Calculated properties

According to HSE06 at r2SCAN's lattice, a B–F defect pair (B(Be)–F(O)) in wurtzite BeO (#186) (Cs-symmetric defect, net charge +1) has a mean separation of the defect's boron atom from 3 neighbouring oxygen atoms of 1.499 angstrom and a mean separation of the defect's fluorine atom from 3 neighbouring beryllium atoms of 1.664 angstrom.